[DFT-PBE] NaH in Fm-3m, -1.5% biaxial strain in the (001) plane: strain energy Es = 1.299 meV/atom, mean biaxial stress (tension positive) = -1.049 GPa
[EAM (force field)] Fe₄PtNi₃ in P4/mmm, #123, +6.75% shear strain between [001] and [110]: strain energy Es = 15.78 meV/atom, shear stress = 6.487 GPa
[PET-OMAD-S+D3(BJ) (machine-learned potential)] InP₃O₉ in Cc, #9, -1.5% biaxial strain in the (001) plane: strain energy Es = 2.167 meV/atom, mean biaxial stress (tension positive) = -1.792 GPa
[DFT-PBEsol] SrSbP in P4/nmm, #129, +2.4% biaxial strain in the (001) plane, other dimensions held: strain energy Es = 12.29 meV/atom, mean biaxial stress (tension positive) = 2.751 GPa
[MACE-MPA-0 (machine-learned potential)] Zn₃SSe₂ in I-4m2, #119, -1% uniaxial strain along [001]: strain energy Es = 0.311 meV/atom, tension-positive uniaxial stress = -0.438 GPa
[DFT-PBE] kesterite Cu₂ZnSnSe₄, -4.5% uniaxial strain along [001]: strain energy Es = 6.273 meV/atom, tension-positive uniaxial stress = -1.731 GPa
[PET-MAD-S 1.6 (machine-learned potential)] LuCu₄Al₈ in I4/mmm, #139, -0.5% biaxial strain in the (001) plane: strain energy Es = 0.489 meV/atom, mean biaxial stress (tension positive) = -1.075 GPa
[rigid-ion Morse (force field)] SrTiO₃ in Imma, #74, -1.5% uniaxial strain along [100], other dimensions held (remark: doubtful): strain energy Es = 2.789 meV/atom, tension-positive uniaxial stress = -5.011 GPa
[PET-OMAD-S (machine-learned potential)] GaAlN2 in P3m1, -0.8% biaxial strain in the (0001) plane: strain energy Es = 1.884 meV/atom, mean biaxial stress (tension positive) = -3.496 GPa
[MACE-MPA-0 (machine-learned potential)] cubic ZnS, +4.5% shear strain between [110] and [001]: strain energy Es = 5.998 meV/atom, shear stress = 2.118 GPa
[MACE-MPA-0 (machine-learned potential)] Ba2ZrPbO6 in I4/m, +1.6% biaxial strain in the (001) plane, other dimensions held: strain energy Es = 7.065 meV/atom, mean biaxial stress (tension positive) = 4.303 GPa
[SevenNet-0+D3(BJ) (machine-learned potential)] In₃Ga₃S₂Se₄ in Cm, #8, -1% uniaxial strain along [100]: strain energy Es = 0.290 meV/atom, tension-positive uniaxial stress = -0.366 GPa
[PET-OMAD-S (machine-learned potential)] ordered Sn₀.₅Si₀.₅O₂ in P2₁/c, #14, +2.4% biaxial strain in the (001) plane: strain energy Es = 12.52 meV/atom, mean biaxial stress (tension positive) = 8.131 GPa
[MEAM (force field)] MnFe₂Ni₃ in P2/m, #10, -2.25% biaxial strain in the (001) plane, other dimensions held: strain energy Es = 15.88 meV/atom, mean biaxial stress (tension positive) = -10.41 GPa
[PET-MAD-S 1.6+D3(BJ) (machine-learned potential)] AlB₅N₆ in P-62m, #189, +3% uniaxial strain along [1-100]: strain energy Es = 17.37 meV/atom, tension-positive uniaxial stress = 19.33 GPa
[DFT-PBEsol] Ga₂AlAs₃ in Imm2, #44, +2% uniaxial strain along [010]: strain energy Es = 2.853 meV/atom, tension-positive uniaxial stress = 2.029 GPa
[PET-OMat-S+D3(BJ) (machine-learned potential)] CsVBr₃ in P6₃/mmc, #194, +3% biaxial strain in the (0001) plane: strain energy Es = 5.523 meV/atom, mean biaxial stress (tension positive) = 0.871 GPa
[GFN1-xTB (tight binding)] ordered Sn₀.₄Ge₀.₆ in Cm, #8, +2.25% biaxial strain in the (001) plane: strain energy Es = 8.167 meV/atom, mean biaxial stress (tension positive) = 2.062 GPa
[SevenNet-0 (machine-learned potential)] ordered Cd₀.₇₅Hg₀.₂₅Te in Pm, #6, +1.5% uniaxial strain along [010]: strain energy Es = 0.675 meV/atom, tension-positive uniaxial stress = 0.391 GPa
[PET-OMat-S (machine-learned potential)] Hf₂ZrTiN₄ in Cm, #8, -0.8% biaxial strain in the (001) plane: strain energy Es = 2.214 meV/atom, mean biaxial stress (tension positive) = -3.949 GPa
[DFT (LDA)] ordered MoSe₀.₅Te₁.₅ in P3m1, #156, -3% uniaxial strain along [0001]: strain energy Es = 4.550 meV/atom, tension-positive uniaxial stress = -2.124 GPa
[MACE-MPA-0 (machine-learned potential)] VAg3 in Pm-3m, -0.5% uniaxial strain along [111]: strain energy Es = 0.135 meV/atom, tension-positive uniaxial stress = -0.489 GPa
[PET-OMAD-S (machine-learned potential)] AgCu₂Sn in Pmn2₁, #31, +0.5% biaxial strain in the (001) plane: strain energy Es = 0.300 meV/atom, mean biaxial stress (tension positive) = 0.684 GPa
[r²SCAN+D3(BJ)-ATM] Li₅NCl₂ in R-3m, #166, +1.5% uniaxial strain along [1-100], other dimensions held: strain energy Es = 0.845 meV/atom, tension-positive uniaxial stress = 1.334 GPa